Calculated properties

solid Fe(C7H8BO2)(C5H5) (C7H8BO2 has SMILES c1cc[c-](B2OCCO2)c1) (molecular crystal, space group P212121, 4 formula units per primitive cell) was studied in r2SCAN+rVV10//rev-vdW-DF2 (remark: the same calculation in rev-vdW-DF2 missed its lab check on differences between like compounds), where its energy of sublimation in the static-lattice approximation equals 119.7 kJ mol⁻¹ and its sublimation enthalpy ΔH_sub at 298 K equals 113.5 kJ mol⁻¹.
Within r2SCAN-D4//rev-vdW-DF2, the sublimation Hf2(C6H15NSi)2(NMe2)4(s) → Hf2(C6H15NSi)2(NMe2)4(g) (C6H15NSi has SMILES CC[Si]([N-2])(CC)CC) (molecular crystal, space group P21/c, 2 formula units per primitive cell, hypothetical packing copied from the Ti analogue) (remark: the same calculation in rev-vdW-DF2 missed its lab check on differences between like compounds) is found to have an energy of sublimation in the static-lattice approximation of 135.1 kJ mol⁻¹, a sublimation enthalpy ΔH_sub at 298 K of 132.7 kJ mol⁻¹ and a D4 contribution to ΔE_sub (static) of 94.3 kJ mol⁻¹.
Within r2SCAN+rVV10//rev-vdW-DF2, solid Lu(C10H10F7O2)3(phen) (C10H10F7O2 has SMILES CC(C)(C)C(=O)C=C([O-])C(F)(F)C(F)(F)C(F)(F)F) (molecular crystal, space group P21/c, 4 formula units per primitive cell, hypothetical packing copied from the Dy analogue) (remark: the same calculation in rev-vdW-DF2 missed its lab check on differences between like compounds) is found to have an energy of sublimation in the static-lattice approximation of 219.4 kJ mol⁻¹ and a sublimation enthalpy at 298 K, estimated as the static lattice energy magnitude minus 2RT of 214.4 kJ mol⁻¹.
Within PBE0-D4//rev-vdW-DF2, solid Co(tmeda)(C4H14NSi2)2 (C4H14NSi2 has SMILES C[SiH](C)[N-][SiH](C)C) (molecular crystal, space group P21/c, 4 formula units per primitive cell) (remark: the same calculation in rev-vdW-DF2 missed its lab check on differences between like compounds) is found to have an energy of sublimation in the static-lattice approximation of 123.0 kJ mol⁻¹, a sublimation enthalpy at 298 K, estimated as the static lattice energy magnitude minus 2RT of 118.0 kJ mol⁻¹ and a D4 contribution to ΔE_sub (static) of 129.5 kJ mol⁻¹.